At the r²SCAN+rVV10 level, the etch step (*O)2SiF2 + CF2(g) → (*O)SiF2-CF2-*O (CF2 inserting into the Si-O back bond; once the site has reacted with 1 HF) on a-SiO2 (4.1 F/nm²) (cleaving the 1.60 Å bond of one Si at the site, initially bound to F (1.56, 1.57 Å) and O (1.60, 1.60 Å), 1.45 nm² slab cell) (remark: one patch of a glass that a learned potential made; one site of one small amorphous model; the surface is metastable, as it has a lower form) shows a Δμ⊥ per cell (initial surface → TS, outward positive) of 0.22 e Å and a μ⊥(products adsorbed) − μ⊥(initial surface) per cell, positive toward the vacuum of -0.05 e Å.